{"compound": "transition state in the aqueous oxidation of the Ge-Ge bond of GeH2(GeH3)-GeH3 (a cluster model of germanium) by H2O2", "system": "1 further explicit water, etchant at 1 mol/L, one-step oxidation; at this point: 2 Ge-O bonds form, Ge-Ge breaks and O-O breaks", "method": "B3LYP-D4/C-PCM", "distance between the central Ge and the leaving Ge [angstrom]": 2.525, "imaginary frequency (absolute value) [cm⁻¹]": 449, "bond-forming Ge–O distance [angstrom]": 2.335, "forming bond–leaving group bond angle [deg]": 60}
{"compound": "second transition state in the aqueous cleavage of the Ge-Ge bond of Ge(OH)2F-GeH3 (a cluster model of germanium) by water", "system": "3 further explicit waters, in pure water, associative path; at this point: Ge-Ge breaks", "method": "B3LYP-D4/C-PCM", "distance between the central Ge and the leaving Ge [angstrom]": 3.565, "imaginary frequency (absolute value) [cm⁻¹]": 69}
{"compound": "transition state in the aqueous cleavage of the Ge-Ge bond of GeH2(GeH3)-GeH3 (a cluster model of germanium) by HF", "system": "2 further explicit waters, etchant at 1 mol/L, direct path with no adduct; at this point: Ge-F forms, Ge-Ge breaks and 3 H transfers", "method": "B3LYP-D4/C-PCM", "distance between the central Ge and the leaving Ge [angstrom]": 2.969, "imaginary frequency (absolute value) [cm⁻¹]": 32, "bond-forming Ge–F distance [angstrom]": 1.923, "forming bond–leaving group bond angle [deg]": 171}
{"compound": "first transition state in the aqueous cleavage of the Ge-Ge bond of Ge(OH)F2-GeH3 (a cluster model of germanium) by F⁻", "system": "3 further explicit waters, etchant at 1 mol/L, associative path; at this point: Ge-F forms and Ge-O forms", "method": "B3LYP-D4/C-PCM", "distance between the central Ge and the leaving Ge [angstrom]": 2.437, "imaginary frequency (absolute value) [cm⁻¹]": 162}
{"compound": "second transition state in the aqueous cleavage of the Ge-Ge bond of Ge(OH)F2-GeH3 (a cluster model of germanium) by HF", "system": "3 further explicit waters, etchant at 1 mol/L, associative path; at this point: Ge-Ge breaks and H transfer", "method": "B3LYP-D4/C-PCM", "distance between the central Ge and the leaving Ge [angstrom]": 2.742, "imaginary frequency (absolute value) [cm⁻¹]": 1032}
{"compound": "fourth transition state in the aqueous cleavage of the Ge-Ge bond of Ge(OH)3-GeH3 (a cluster model of germanium) by water (helped by H3PO4)", "system": "3 further explicit waters, etchant at 1 mol/L, associative path; at this point: Ge-Ge breaks and H transfer", "method": "B3LYP-D4/C-PCM", "distance between the central Ge and the leaving Ge [angstrom]": 3.524, "imaginary frequency (absolute value) [cm⁻¹]": 71}